First-principles data

- NbS4 (space group No. 15), at 300 K: r²SCAN+rVV10 phonon frequency at which cumulative κ_lat reaches 50% of the total 52 1/cm, phonon frequency at which cumulative κ_lat reaches 90% of the total 130 1/cm
- LiMnVF6 (space group No. 102): PBEsol+U frequency of the strongest IR mode 458 1/cm, intensity of the strongest IR band 956 km/mol, total infrared intensity 2959 km/mol, largest ω_LO among the polar modes 604 1/cm
- Sr2Cu3O4Br2 (space group I4/mmm), at 600 K: r²SCAN median mean free path of heat carriers 4.0 nm, median group velocity of heat-carrying phonons 2.1 km/s, median heat-carrier lifetime 2.2 ps
- orthorhombic FeSe2, at 300 K: r²SCAN phonon frequency at which cumulative κ_lat reaches 50% of the total 116 1/cm, phonon frequency at which cumulative κ_lat reaches 90% of the total 200 1/cm
- NiAuF (space group No. 31), at 300 K: r²SCAN (remark: metallic, and in good metals electrons carry most of the heat; the lattice part leaves out scattering by electrons, so may be too high) a-axis lattice thermal conductivity of a single 100 nm grain 2.6 W/m·K, phonon thermal conductivity in the b direction inside one 100 nm grain 1.2 W/m·K, lattice contribution to the thermal conductivity along c within one grain of size 100 nm 1.3 W/m·K
- perovskite NdCrO3: r²SCAN+U (remark: without LO-TO splitting) top zone-centre optical mode 721 1/cm
- Zr4CO (space group No. 30): r²SCAN SC gap 0.67 meV, relative spread of SC gap values 23 %, London penetration depth λ_L 110 nm, coherence length ξ 42 nm, phonon-enhanced Sommerfeld coefficient 15 mJ/(K² mol of formula units), N(E_F) for both spins 0.62 per eV per atom
- PrSbO4 (space group P21/c): r²SCAN high-frequency relative permittivity 4.15, ionic part of the relative permittivity 11.0, RI 2.04, birefringence 0.059, sub-gap reflectivity R 0.117, optical polarizability 9.94 Å³ per formula unit
- WSe2 (space group P-6m2), holes: r²SCAN + spin-orbit coupling (remark: The undoped crystal's own electrons and holes change the coefficient by 10 μV/K or more up to 10¹⁸ per cm³ at 900 K, and the second set's often at heavier doping and lower temperature too. Those values hang on the gap, and on giving electrons and holes the same relaxation time. r2SCAN usually makes a gap too narrow. HSE06 gives these bands a gap of 1.42 eV) thermoelectric power at 900 K and a carrier density of 1e+18 cm⁻³ 610 μV/K, thermoelectric power at 900 K and a carrier density of 1e+19 cm⁻³ 474 μV/K, thermoelectric power at 900 K and a carrier density of 1e+20 cm⁻³ 282 μV/K, thermoelectric power at 900 K and a carrier density of 1e+21 cm⁻³ 107 μV/K
- Ni3TeO6 (space group R3): r²SCAN+U mass-specific heat capacity at 300 K 0.476 J/g·K
- hocartite (Ag2FeSnS4): r²SCAN and PBEsol+U (remark: signs depend on the cell's orientation) piezoelectric modulus d14 8.8 pC/N, piezoelectric modulus d36 6.6 pC/N
- Cr2NiB2 (space group Immm): r²SCAN Cr phonon band center 261 1/cm, Ni phonon band center 240 1/cm, B phonon band center 576 1/cm
- Ta3SiC (space group Cmcm): r²SCAN average linear thermal expansion coefficient at 300 K 5.6 10⁻⁶/K, average linear CTE (300–1000 K) 6.4 10⁻⁶/K, mean linear CTE at 300 K (full QHA) 5.8 10⁻⁶/K, electronic contribution to the CTE 0.1 10⁻⁶/K, Grüneisen parameter γ at 300 K 1.72, thermal pressure slope α_V·K_T at 300 K 4.2 MPa/K
- Na2UTeO7 (space group No. 40): r²SCAN highest phonon frequency ω_max 852 1/cm, ω_LO,max at Γ 852 1/cm, ⟨ω_ph⟩ 337 1/cm, Debye temperature from the first moment of the phonon density of states 647 K, width of the largest phonon bandgap 51 1/cm, ZPVE 62.8 meV/atom
- CrSnRuO6 (space group No. 102): HSE high-frequency relative permittivity 6.80, RI 2.61, birefringence 0.210, sub-gap reflectivity R 0.199, optical polarizability 15.4 Å³ per formula unit
- Bi2MgSnO6 (space group No. 146), holes: r²SCAN + spin-orbit coupling thermoelectric power at 900 K and a carrier density of 1e+18 cm⁻³ 844 μV/K, thermoelectric power at 900 K and a carrier density of 1e+19 cm⁻³ 645 μV/K, thermoelectric power at 900 K and a carrier density of 1e+20 cm⁻³ 447 μV/K, thermoelectric power at 900 K and a carrier density of 1e+21 cm⁻³ 248 μV/K